Simulation summary

r²SCAN+rVV10 predicts that a single Co adatom on two layers of pseudomorphic Pd on Ru(0001) (remark: the added element's arrangement is assumed) has a distance to the nearest Pd atom (at the easiest hop's saddle) of 2.35 Å, a height above the clean surface's outermost atom (at the easiest hop's saddle) of 1.81 Å, a Bader charge (at the easiest hop's saddle) of 0.53 e and a magnitude of its Hirshfeld spin moment (at the easiest hop's saddle) of 2.55 μB.

DFT-PBEsol gives an Y adatom on Pd(111) a distance to the nearest Pd atom (at the easiest hop's saddle) of 2.47 Å, a height above the clean surface's outermost atom (at the easiest hop's saddle) of 1.93 Å, a Bader charge (at the easiest hop's saddle) of 1.47 e and a magnitude of its Hirshfeld spin moment (at the easiest hop's saddle) of 0.00 μB.